Computed values

At the rev-vdW-DF2 level, Ge2BiSb3Te8 (Pm, No. 6) shows a mean interlayer d-spacing of 13.79 Å.
At the r2SCAN+D3(BJ) level, W2MoS5Se (Cm) shows a mean interlayer d-spacing of 6.248 Å.
At the PBE+D3(BJ) level, W2MoS3Se3 (Cm, No. 8) shows a mean interlayer d-spacing of 6.234 Å.
According to PBE+D3(BJ), ordered WS1.5Se0.5 (Cm, No. 8) has a mean interlayer d-spacing of 6.147 Å.